First-principles data

## TiSi2 (space group Fddd), C54 structure, axes b < a < c, in tension along [010], other stresses relaxed
DFT (r2SCAN) results
distance between the Ti-Si neighbours that the load stretches most (at 12.5% tensile strain): 3.017 Å
distance between the Ti-Si neighbours that the load stretches most (at 15% tensile strain): 3.075 Å
distance between the Ti-Si neighbours that the load stretches most (at 17.5% tensile strain): 3.134 Å
distance between the Ti-Si neighbours that the load stretches most (at 20% tensile strain): 3.194 Å
distance between the Ti-Si neighbours that the load stretches most (at 22.5% tensile strain): 3.254 Å